Calculated properties

PET-MAD (a learned potential, unrelaxed) gives substitutional Sb on Si site 1 (1 Ge and 3 Si neighbors) in layer 5 of the a-Ti₀.₅₀(Si,Ge)0.50/Si₀.₅Ge₀.₅ interface (sample 4) a segregation energy ΔE_seg vs. bulk of 0.0449 eV.
r2SCAN (VASP, relaxed, cutoff ev: 450) predicts that the B-doped a-Ti₀.₅₀Si₀.₅₀/Si contact (sample 1, dopant on Si site 2 in plane 5, with 4 Si neighbors) has a segregation energy ΔE_seg vs. bulk of -0.548 eV, a shift in the Schottky barrier for electrons of 0.854 eV and a ΔV on dopant incorporation of -11.8 Å³.
r2SCAN (VASP, relaxed) predicts that P substituting for Ge in plane 4 (site 4, 1 Ge and 3 Si neighbors) at the a-Ti₀.₃₃(Si,Ge)0.67/Si₀.₅Ge₀.₅ interface, sample 2 has a segregation energy ΔE_seg vs. bulk of -0.47 eV, a shift in the Schottky barrier for electrons of -0.941 eV and a ΔV on dopant incorporation of -1.68 Å³.